First-principles data

Within r2SCAN molecular dynamics, the recoil ejection of I from the surface of Si(111), with one H on each top Si atom, then modified (H replaced by I: 2.6 per nm²) (kick along the outward normal to the I atom, which has 1 I-Si bond to the surface and is outermost, 1.15 nm² cell at 0 K, one trajectory after a recoil of 4.287 eV) is found to have an atomic-sphere magnetic moment of the I at t = 20.59 fs of 0.00 μ_B, an atomic-sphere magnetic moment of the I at t = 44.79 fs of 0.00 μ_B, an atomic-sphere magnetic moment of the I at t = 73.39 fs of 0.00 μ_B, an atomic-sphere magnetic moment of the I at t = 108.59 fs of 0.00 μ_B and an atomic-sphere magnetic moment of the I at t = 159.19 fs of 0.41 μ_B.